compound, space group, theory, theoretical direct gap Eg^dir [eV], theoretical band-gap energy (incl. SOC) [eV], theoretical smallest same-k valence-to-conduction gap with SOC [eV]
Cs2ZrI4Br2, C2/m, hybrid DFT (HSE06), 2.89, 2.65, 2.68